Computed values

* α-cristobalite SiO2(101) with 4.9 single silanols per nm², etch step (*O)3Si(CH3) + HF(g) + H2O(g) → (*O)3SiF + CH4(g) + H2O(g) (HF replacing CH3, with H2O as the proton's relay), 1.63 nm² cell: transition-state theory on HSE06-D3(BJ)//r²SCAN+rVV10 with a CCSD(T) cluster correction (remark: r2SCAN+rVV10 missed its lab check on barriers; a higher saddle may lie on the way; a lower path may exist; other bonds change too) log₁₀ of the surface reaction rate constant k (s⁻¹) from the adsorbed state at 25 °C -27.3, log₁₀ of the surface reaction rate constant k (s⁻¹) from the adsorbed state at 250 °C -10.6, log₁₀ of the surface reaction rate constant k (s⁻¹) from the adsorbed state at 600 °C -1.8